Computed values

[DFT (PBE)] vacancy-ordered double perovskite Cs2SnI6, +2% [111] uniaxial strain, lateral dimensions fixed: strain energy per atom = 0.673 meV/atom, σ_uniaxial (tensile > 0) = 0.226 GPa